DFT results

DFT-r2SCAN gives the (0001) surface of Hf3Ti3NiSb2 (P-62m) (ending in Ti3Sb2 over Hf3Ni) a workfunction of 4.1 eV.
DFT-r2SCAN gives the (103) surface of YbNi2Ge2 (I4/mmm) (ending in Ni over Ge) a workfunction of 4.2 eV.
DFT-r2SCAN gives the (0001) surface of LaTiGe3 (P63/mmc) (ending in Ti over LaGe3) a workfunction of 2.6 eV.
DFT-r2SCAN predicts that the (10-10) facet of Ni3Sn-type LaAl3 (terminated by La over Al) has a workfunction of 2.8 eV.
DFT-r2SCAN gives the (110) facet of La5NiGa2 (Pbam, No. 55) (terminated by LaGa over La) a workfunction of 2.8 eV.
DFT-r2SCAN gives the (100) surface of HoRh (Pm-3m) (ending in Rh over Ho) a workfunction of 4.0 eV.
DFT-r2SCAN predicts that the (100) facet of Ba4Ag3Ga (Pmm2, No. 25) (terminated by Ba2AgGa over Ba2Ag2) has a workfunction of 2.7 eV.
DFT-r2SCAN gives the (10-11) facet of Ba3V2O3S4 (P63, No. 173) (terminated by BaS over S) a workfunction of 3.6 eV.
DFT-r2SCAN gives the (11-21) facet of ZrRuAs (P-62m, No. 189) (terminated by 2 As over 2 Zr) a workfunction of 3.9 eV.
DFT-r2SCAN gives the (110) facet of antiperovskite Sc3InN (terminated by 2 Sc over ScInN) a workfunction of 2.9 eV.
DFT-r2SCAN predicts that the (103) surface of LaMnIrGe2 (I-4m2) (ending in half a plane of Mn over Ge) has a workfunction of 3.6 eV.
DFT-r2SCAN predicts that the (001) facet of ordered FeSe1.5S0.5 (Pm, No. 6) (terminated by S over Fe) has a workfunction of 5.0 eV.
DFT-r2SCAN predicts that the (110) facet of Ca5Ag3 (I4/mcm, No. 140) (terminated by Ag over Ca4Ag2) has a workfunction of 3.3 eV.
DFT-r2SCAN gives the (0001) facet of LaScCu2Si2 (P-3m1, No. 164) (terminated by La over Si) a workfunction of 3.4 eV.
DFT-r2SCAN gives the (11-20) facet of TmRhSn (P-62m, No. 189) (terminated by Tm over 3 Rh) a workfunction of 3.7 eV.
DFT-r2SCAN gives the (10-11) surface of CaSc3(BO3)4 (R32) (ending in O over O and B) a workfunction of 6.5 eV.
DFT-r2SCAN gives the (100) surface of UAu2In (Fm-3m) (ending in half a plane of Au over UIn) a workfunction of 4.1 eV.
DFT-r2SCAN gives the (11-20) surface of Sc3AgAl3Si2 (P-62m) (ending in Al over 2 Sc) a workfunction of 3.2 eV.
DFT-r2SCAN gives the (100) facet of HoFe4Al8 (I4/mmm, No. 139) (terminated by Al over Al and 4 Fe) a workfunction of 4.4 eV.
DFT-r2SCAN gives the (0001) facet of Sr2PtCuP2 (P-6m2, No. 187) (terminated by a half layer of Sr over CuP) a workfunction of 2.0 eV.
DFT-r2SCAN gives the (11-21) facet of CrSi2-type HfSn2 (terminated by HfSn2 over HfSn2 and HfSn2) a workfunction of 4.2 eV.
DFT-r2SCAN gives the (10-10) facet of CaPd2Al3 (P6/mmm, No. 191) (terminated by a half layer of Al over Pd) a workfunction of 4.2 eV.
DFT-r2SCAN gives the (100) facet of BaMg4Si3 (P4/mmm, No. 123) (terminated by BaMg2Si over Mg2Si2) a workfunction of 3.0 eV.
DFT-r2SCAN predicts that the (20-1) facet of NiV4S8 (C2/m, No. 12) (terminated by Ni over S, 2 S, S and V) has a workfunction of 4.5 eV.
DFT-r2SCAN gives the (112) facet of BaAgSn3 (I4mm, No. 107) (terminated by Ag over BaSn2) a workfunction of 3.7 eV.
r²SCAN+rVV10 gives the (100) facet of Sr5Cd2Sb5F (Cmcm, No. 63) (terminated by Sr5Cd2Sb5F over Sr5Cd2Sb5F) a workfunction of 3.5 eV.
DFT-r2SCAN predicts that the (110) facet of NdMnB4 (Pbam, No. 55) (terminated by NdB over B) has a workfunction of 3.2 eV.
DFT-r2SCAN predicts that the (10-10) facet of Co7Ge4 (P-6m2, No. 187) (terminated by CoGe2 over Co2Ge2) has a workfunction of 4.4 eV.
DFT-r2SCAN predicts that the (0001) facet of Ba2MnIr3O12 (R-3m, No. 166) (terminated by Ba over 3 O) has a workfunction of 4.7 eV.
DFT-r2SCAN gives the (10-11) surface of Hf2GaC (R-3m) (ending in half a plane of Ga over Hf) a workfunction of 3.6 eV.
DFT-r2SCAN predicts that the (111) facet of TbCu4Au (F-43m, No. 216) (terminated by Tb over Cu) has a workfunction of 3.0 eV.
DFT-r2SCAN gives the (101) surface of Mn5GeB2 (I4/mcm) (ending in Mn over Ge) a workfunction of 4.0 eV.